First-principles data

At the DFT-LDA level, GeSiO4 [Cmmm] (remark: doubtful: it includes the strain energy of another functional's geometry) shows an enthalpy of formation of -2.50 eV atom⁻¹.
At the DFT (PBE) level, NbW (010) [Cmmm, orthorhombic] (9.1 Å film) shows an electronic DOS in a window of about ±0.2 eV centered on the Fermi energy of 0.888 states/eV per atom.
According to r2SCAN meta-GGA, Cs2FI [P4/mbm, tetragonal] (remark: doubtful: it includes the strain energy of another functional's geometry) has an enthalpy of formation of -2.30 eV atom⁻¹.
At the DFT (PBEsol) level, Ta2WNb2MoC3N3 [Cm, monoclinic] shows a theoretical electronic band gap of 0.00 eV.